Simulation summary

Compound, Symmetry, Functional, Volume [Å³ per atom]
TiAl3N4, "Pm-3m, no. 221", PBEsol, 8.7
Ba2SrTi3O9, "Cmmm, no. 65", SevenNet-0 (machine-learned potential), 12.9